Computed values

Formula, Symmetry, Functional, Result
Cs4NaCd3F12, Im-3m, r²SCAN, mean Bader charge on cesium atoms 0.92 e; mean Bader charge on sodium atoms 0.91 e; mean Bader charge on cadmium atoms 1.54 e; mean Bader charge on fluorine atoms -0.77 e
ScB12C2, Imma, r²SCAN, mean Bader charge on scandium atoms 1.60 e; mean Bader charge on boron atoms 0.16 e; mean Bader charge on carbon atoms -1.75 e
Rb2AgSrI5, Cmc21, r2SCAN+rVV10, mean Bader charge on rubidium atoms 0.83 e; mean Bader charge on silver atoms 0.29 e; mean Bader charge on strontium atoms 1.54 e; mean Bader charge on iodine atoms -0.70 e
IrPd3In4, P4/mmm, r²SCAN, mean Bader charge on iridium atoms -0.96 e; mean Bader charge on palladium atoms -0.60 e; mean Bader charge on indium atoms 0.69 e
Rb6ZnO4, P6_3mc, r²SCAN, mean Bader charge on rubidium atoms 0.77 e; mean Bader charge on zinc atoms 1.13 e; mean Bader charge on oxygen atoms -1.44 e
CaTiF5, P2_1/c, r2SCAN+U, mean Bader charge on calcium atoms 1.71 e; mean Bader charge on titanium atoms 2.22 e; mean Bader charge on fluorine atoms -0.79 e
Ba2Cu3O6, P2/m, r²SCAN, mean Bader charge on barium atoms 1.61 e; mean Bader charge on copper atoms 1.17 e; mean Bader charge on oxygen atoms -1.12 e
TiRhIr, P6_3/mmc, r²SCAN, mean Bader charge on titanium atoms 1.56 e; mean Bader charge on rhodium atoms -0.70 e; mean Bader charge on iridium atoms -0.86 e